Calculated properties

crystal & case & functional & remark & hafnium 4f7/2 core-electron binding energy shift (ΔCEBE) from the same level in the substrate [eV] \\
\hline
HfO$_2$(001) (monoclinic, clean surface) & surface Hf atom (bonded to 6 O, and to C of the adsorbate; 1.2 Å below the adsorbate-free surface's top heavy atom) beside intact adsorbed CO, coverage 0.95 per nm² & HSE06 ΔSCF on r²SCAN+rVV10 geometries & its lab check passed, but had no case like this; the surface is metastable, as it has a lower form; a bond of the surface opens; less sure for a transition metal in a compound & -0.26 \\